{"compound": "As4P3I3", "system": "nanosheet", "method": "DFT (r2SCAN)", "remark": "doubtful", "ionization potential (IP) [eV]": 5.53}
{"compound": "MgGeI4", "system": "nanosheet, constrained to the CdGeI4 lattice", "method": "DFT (PBEsol)", "ionization potential (IP) [eV]": 5.87}
{"compound": "BiSbN2F2", "system": "nanosheet", "method": "PBE+D3", "ionization potential (IP) [eV]": 6.39}
{"compound": "WMoSe4", "system": "nanosheet, constrained to the WMoS4 lattice", "method": "optB88-vdW", "ionization potential (IP) [eV]": 5.22}
{"compound": "GeSe", "system": "sheet", "method": "RPBE", "remark": "doubtful: it relaxed to a cell whose proportions differ from the given one's by over 8%", "ionization potential (IP) [eV]": 4.99}
{"compound": "molybdenum(IV) selenide", "system": "nanosheet", "method": "DFT (LDA)", "ionization potential (IP) [eV]": 5.56}
{"compound": "Hf3Se5S", "system": "nanosheet, in-plane strain: +2.4%, biaxial", "method": "HSE06@PBE", "ionization potential (IP) [eV]": 6.35}
{"compound": "Sn2SeS", "system": "nanosheet", "method": "DFT (PBE)", "ionization potential (IP) [eV]": 4.23}
{"compound": "PdPtSe2S2", "system": "nanosheet, +1.5% uniaxial strain along the shortest lattice vector", "method": "SCAN", "ionization potential (IP) [eV]": 5.55}
{"compound": "Sb2S3", "system": "sheet, -1% biaxial strain in its plane", "method": "PW91", "ionization potential (IP) [eV]": 6.14}
{"compound": "SnGeSe2", "system": "sheet", "method": "HSEsol", "remark": "doubtful", "ionization potential (IP) [eV]": 5.16}
{"compound": "SnBiSbSe4", "system": "nanosheet", "method": "DFT (PBE)", "remark": "doubtful", "ionization potential (IP) [eV]": 5.59}
{"compound": "HgZnCl4", "system": "nanosheet, constrained to the HgZnBr4 lattice", "method": "DFT (PBE)", "ionization potential (IP) [eV]": 7.67}
{"compound": "SnGeSeTe", "system": "nanosheet", "method": "rev-vdW-DF2", "remark": "doubtful", "ionization potential (IP) [eV]": 4.88}
{"compound": "Bi2Sb4Te9", "system": "nanosheet", "method": "DFT (PBEsol)", "ionization potential (IP) [eV]": 5.05}
{"compound": "gallium monoselenide", "system": "nanosheet, -0.8% uniaxial strain along the shortest lattice vector", "method": "HSEsol", "ionization potential (IP) [eV]": 6.46}
{"compound": "GeBiInTe4", "system": "nanosheet, -1.2% uniaxial strain along the shortest lattice vector", "method": "DFT (PBEsol)", "remark": "doubtful: the cells may differ in a second way, such as a distortion that only some of them made, so their differences needn't come from the stated change", "ionization potential (IP) [eV]": 5.22}
{"compound": "In4TeSe2S", "system": "nanosheet", "method": "DFT (PBEsol)", "remark": "doubtful", "ionization potential (IP) [eV]": 5.53}
{"compound": "SnGeBi4Te8", "system": "nanosheet", "method": "hybrid DFT (HSE06)", "remark": "doubtful", "ionization potential (IP) [eV]": 5.42}
{"compound": "BiVBr6", "system": "nanosheet, +1% uniaxial strain along the shortest lattice vector", "method": "DFT (PBEsol)", "ionization potential (IP) [eV]": 5.52}
{"compound": "HfS2", "system": "sheet", "method": "DFT (PBE)", "ionization potential (IP) [eV]": 6.40}
{"compound": "stannous sulfide", "system": "nanosheet", "method": "DFT (LDA)", "ionization potential (IP) [eV]": 4.83}
{"compound": "yttrium triiodide", "system": "nanosheet, constrained to the BiI3 lattice", "method": "LAK", "ionization potential (IP) [eV]": 6.99}
{"compound": "PbO", "system": "sheet", "method": "DFT (PBEsol)", "ionization potential (IP) [eV]": 4.69}
{"compound": "W2Se3S", "system": "sheet", "method": "DFT (PBE)", "ionization potential (IP) [eV]": 5.20}
{"compound": "gallium monotelluride", "system": "nanosheet, constrained to the GaSe lattice", "method": "DFT (PBE)", "ionization potential (IP) [eV]": 4.49}
{"compound": "Sn2PtS4Se2", "system": "nanosheet, in-plane strain: +0.8%, biaxial", "method": "DFT (PBE)", "ionization potential (IP) [eV]": 6.33}
{"compound": "PtSSe", "system": "nanosheet, constrained to the SnSSe lattice", "method": "rSCAN", "remark": "doubtful", "ionization potential (IP) [eV]": 6.63}
{"compound": "Bi2GaSbTe6", "system": "nanosheet, constrained to the Bi2InSbTe6 lattice", "method": "DFT (PBEsol)", "ionization potential (IP) [eV]": 5.08}
{"compound": "SnPbF8", "system": "nanosheet", "method": "PW91", "ionization potential (IP) [eV]": 10.44}
{"compound": "Hf2Pt2Se3S5", "system": "nanosheet, in-plane strain: +3%, biaxial", "method": "r2SCAN+rVV10", "ionization potential (IP) [eV]": 6.23}
{"compound": "GeCrTe3", "system": "nanosheet, in-plane strain: +0.8%, biaxial", "method": "rSCAN", "ionization potential (IP) [eV]": 5.21}